Calculated properties

DFT-PBEsol gives AlInPAs (Pmm2) (+3% biaxial strain parallel to (001)) a min. optical phonon freq. at Γ (imag. as negative) of 81.63 cm^-1, a mean κ_lat (T = 300 K) of 24.28 W/m-K and an average lattice thermal conductivity of the isotopically pure crystal at 300 K of 24.34 W/m-K.